Computed values

AgPbBr3 (Pm, No. 6) | r2SCAN | volume 36.9 Å³ per atom
Ca2AgAs (Fm-3m, No. 225) | HSE06 (remark: doubtful: the k-points may have missed a band edge, or a crossing of bands) | theoretical smallest direct gap 0.327 eV
NiAuIn4 (P4/mmm, No. 123) | LDA (remark: without LO-TO splitting) | highest zone-center phonon 199 cm⁻¹
TiNiGa (P-62m), -1% biaxial strain in the (10-10) plane | vdW-DF-cx | density of states within about 0.2 eV of the Fermi level 0.674 states/eV per atom
Fe2Al3Ga (C2), +0.5% biaxial strain in the (001) plane | r2SCAN (remark: without LO-TO splitting) | highest zone-center phonon 491 cm⁻¹
KNaN2Cl (C2/m, No. 12) | PET-MAD-S 1.6 (machine-learned potential) | bulk modulus 23 GPa
Li2InAlSeS3 (P1), +1.6% biaxial strain in the (001) plane, other dimensions held | HSE06 | mean distance to the nearest neighbour 2.366 Å | shortest distance from Li to its first shell of neighbours 2.467 Å | longest distance from Li to its first shell of neighbours 2.603 Å
AgIn3As2S2 (P-4m2, No. 115), 3 GPa | MN15 | theoretical band gap 2.15 eV
EuZn3In (I4mm, No. 107) | HSEsol | lowest optical phonon at the zone centre (negative if imaginary) 41.08 cm⁻¹
CMo2 (P-3m1, No. 164), -0.75% (10-10) biaxial strain | PBEsol | volume 12.1 Å³ per atom
Na2Sc2SeTe3 (C2, No. 5) | LDA | volume 30.7 Å³ per atom
Ti4AlSn (C2/m, No. 12) | rev-vdW-DF2 | formation energy -0.30 eV per atom
CsCu2VS4 (Ama2, No. 40) | PBEsol | static dielectric constant 8.4
NaBiSSe (R3m, No. 160) | PBEsol | bulk modulus 41 GPa
RhMn (Pm-3m), on the lattice of RhGa | HSE06 (remark: without LO-TO splitting) | highest zone-center phonon 256 cm⁻¹
MgCd3STe3 (R3m, No. 160) | PET-OMat-S (machine-learned potential) (remark: without LO-TO splitting) | highest zone-center phonon 271 cm⁻¹